Calculated properties

Task: estimate the r2SCAN result for K2PtSi2 [P-3m1].
Answer: calculated band-gap energy 0.00 eV

Q: What does PBEsol give for a two-dimensional crystal of zirconium(IV) sulfide (ZrS2)?
A: The calculated band-gap energy is 1.02 eV.

Task: estimate the PBE0@PBE result for monoclinic InYGe2O7 [C2].
Answer: calculated band-gap energy 5.20 eV

Task: estimate the r2SCAN result for orthorhombic LaCsSi4 [C2221].
Answer: calculated band-gap energy 0.00 eV

Experimentally, bulk Al (Fm-3m) has a band gap of 0 eV (a metal, no gap).
Q: What does WC give for fcc aluminum(111) (11.7 Å film)?
A: The calculated band-gap energy is 0.00 eV.

In experiments on bulk SiO2 (phase not stated), the band gap is 8.8 eV (approximate value).
Q: What does HSE06 give for a (001)-oriented surface of low cristobalite (silicon dioxide) (7.1 Å film)?
A: The calculated band-gap energy is 5.26 eV.

In the lab, bulk SiC (4H, P63mc) shows a band gap of 3.26 eV (indirect).
Q: What does PBE give for a (11-20)-oriented surface of trigonal silicon carbide (SiC) [P3m1] (4.6 Å film)?
A: The calculated band-gap energy is 0.00 eV.

Task: estimate the PBE result for trigonal HgMgSeTe [P3m1] (remark: doubtful: so small a gap may close between the k-points).
Answer: calculated band-gap energy 0.05 eV

Task: estimate the LDA result for monoclinic PdPtF8 [C2].
Answer: calculated band-gap energy 0.54 eV

Task: estimate the PBE result for rhombohedral Pb2CGe(11-20) [R3m] (4.0 Å film).
Answer: calculated band-gap energy 0.51 eV

Q: What does PBEsol give for the (100) surface of NaGa4 [I4/mmm] (4.2 Å film)?
A: The calculated band-gap energy is 0.00 eV.

Q: What does LDA give for a (001)-oriented surface of orthorhombic copper monosulfide (CuS) [Cmcm] (5.3 Å film)?
A: The calculated band-gap energy is 0.00 eV.